First-principles data

## amorphous Si2N2O slab bearing NH2 (1.7 nm⁻²), OH (3.4 nm⁻²) and NH (3.4 nm⁻²), reaction N-H* + BCl3 → N-BCl2* + HCl, surface cell area 1.18 nm²
rev-vdW-DF2//r²SCAN+rVV10 results
remark: not checked against measurements; its edge-sharing tetrahedra may be unusually reactive; one patch of a glass that a learned potential made; the slab has a lower form
overall reaction energy, separated reactants to separated products: -0.40 eV

## Co (Fm-3m), freestanding 0.49-nm-thick (110)-oriented thin film, number of atomic layers N = 4
DFT-PBEsol results
Fermi-level DOS per atom: 1.05 states/(eV atom)